According to r2SCAN meta-GGA, LaAgSn2 (P4/nmm) has a real dielectric function ε1(633 nm) of -3.4 and an ε″(633 nm) of 12.
According to r2SCAN meta-GGA, YNiAl4 (Cmcm) has a real dielectric function ε1(633 nm) of 0.61 and an ε″(633 nm) of 24.
At the r2SCAN meta-GGA level, ZnIn (P63/mmc) shows a real dielectric function ε1(633 nm) of -39 and an ε″(633 nm) of 22.
At the r2SCAN meta-GGA level, Y2Ni2Al (Immm) shows a real dielectric function ε1(633 nm) of -3.0 and an ε″(633 nm) of 18.
According to r2SCAN meta-GGA, Y2RhAuGa4 (Amm2) has a real dielectric function ε1(633 nm) of 0.14 and an ε″(633 nm) of 22.
At the r2SCAN meta-GGA level, Ag6Al5 (P1) shows a real dielectric function ε1(633 nm) of -21 and an ε″(633 nm) of 19.
At the r2SCAN meta-GGA level, NbIr3Al2 (P4/mmm) shows a real dielectric function ε1(633 nm) of 9.6 and an ε″(633 nm) of 20.
According to r2SCAN meta-GGA, FeCo3 (Imma) has a real dielectric function ε1(633 nm) of -0.64 and an ε″(633 nm) of 15.
According to r2SCAN meta-GGA, Cu9Ga2Al (P4/mmm) has a real dielectric function ε1(633 nm) of -8.8 and an ε″(633 nm) of 7.7.
At the r2SCAN meta-GGA level, Pd4Cu2Au5 (C2/m) shows a real dielectric function ε1(633 nm) of -7.4 and an ε″(633 nm) of 17.
At the r2SCAN meta-GGA level, Sr3Rh2Zn (R-3c) shows a real dielectric function ε1(633 nm) of -0.51 and an ε″(633 nm) of 11.
According to r2SCAN meta-GGA, La2RhGa2 (C2/m) has a real dielectric function ε1(633 nm) of -5.0 and an ε″(633 nm) of 16.
At the r2SCAN meta-GGA level, MoPd5Pt2 (Pbam) shows a real dielectric function ε1(633 nm) of -22 and an ε″(633 nm) of 36.
At the r2SCAN+rVV10 level, rock-salt scandium bismuthide shows a real dielectric function ε1(633 nm) of 9.1 and an ε″(633 nm) of 18.
According to r2SCAN meta-GGA, Ti2Nb3Ru (P63/mmc) has a real dielectric function ε1(633 nm) of -5.4 and an ε″(633 nm) of 25.
According to r2SCAN meta-GGA, MnPd5P (P4/mmm) has a real dielectric function ε1(633 nm) of -0.61 and an ε″(633 nm) of 28.
According to r2SCAN+rVV10, La6Mg2ON (Fm-3m) has a real dielectric function ε1(633 nm) of -9.7 and an ε″(633 nm) of 19.
At the r2SCAN meta-GGA level, MgPd2Zn5 (Pbam) shows a real dielectric function ε1(633 nm) of -9.5 and an ε″(633 nm) of 9.6.
According to r2SCAN+rVV10, Cs3Hg2SnBr9 (P-3m1) has a real dielectric function ε1(633 nm) of 1.8 and an ε″(633 nm) of 1.3.
At the r2SCAN meta-GGA level, Sc5AuGa4 (P4/mmm) shows a real dielectric function ε1(633 nm) of -2.0 and an ε″(633 nm) of 22.
According to r2SCAN meta-GGA, Hf4NbN5 (I4/m) has a real dielectric function ε1(633 nm) of -22 and an ε″(633 nm) of 11.
At the r2SCAN meta-GGA level, IrZnB (P21/m) shows a real dielectric function ε1(633 nm) of 9.7 and an ε″(633 nm) of 20.
According to r2SCAN meta-GGA, Sr2Pt4Ge3Sb (P-4m2) has a real dielectric function ε1(633 nm) of -7.5 and an ε″(633 nm) of 15.
According to r2SCAN meta-GGA, SrAu2Ga3 (C2/m) has a real dielectric function ε1(633 nm) of -11 and an ε″(633 nm) of 16.
At the r2SCAN meta-GGA level, VWMo2 (Fm-3m) shows a real dielectric function ε1(633 nm) of -1.1 and an ε″(633 nm) of 26.
At the r2SCAN meta-GGA level, Ca2RuGa2 (Immm) shows a real dielectric function ε1(633 nm) of -5.2 and an ε″(633 nm) of 13.
According to r2SCAN meta-GGA, Ru2GeSi (P4/mmm) has a real dielectric function ε1(633 nm) of 6.4 and an ε″(633 nm) of 13.
According to r2SCAN meta-GGA, Mg3Cu8Ge (R3m) has a real dielectric function ε1(633 nm) of -13 and an ε″(633 nm) of 20.
According to r2SCAN meta-GGA, La4Zn3Sn (R-3m) has a real dielectric function ε1(633 nm) of -2.9 and an ε″(633 nm) of 21.
At the r2SCAN meta-GGA level, LaRhIn (P-62m) shows a real dielectric function ε1(633 nm) of 4.4 and an ε″(633 nm) of 20.
At the r2SCAN meta-GGA level, Au6InAl (C2/m) shows a real dielectric function ε1(633 nm) of -16 and an ε″(633 nm) of 13.
According to r2SCAN meta-GGA, Zr2TaRu5B2 (P4/mbm) has a real dielectric function ε1(633 nm) of 21 and an ε″(633 nm) of 26.